Compound	Method	Singlet–triplet gap (E_T − E_S) [kJ/mol]
gaseous Ru(OH)Cl3	PBE0-D3(BJ)//ωB97X-D3(BJ)	21.4
gaseous NbH(CO)4	r²SCAN-D4//ωB97X-D3(BJ)	47.2